Calculated properties

- AgSrBa2 [R3m]: DFT (r2SCAN) density of states within about 0.4 eV of the Fermi level 1.177 states/eV per atom
- MoW4Nb [Amm2], hafnium on the niobium site (Hf_Nb), substituted fraction x = 1/6: DFT (r2SCAN) lattice constant a 4.520 Å, lattice constant b 3.185 Å, lattice constant c 13.51 Å, mean distance from the doped site to its 8 nearest neighbours 2.801 Å, change in volume per atom 0.356 %
- CuCa2F8 [C2/m], (100) surface plane, 4.4-Å-thick slab: hybrid DFT (HSE06) electron affinity 6.03 eV
- GaIn2Ba [Amm2], (010) surface plane, 12.6-Å-thick slab: HSEsol density of states within about 0.2 eV of the Fermi level 0.371 states/eV per atom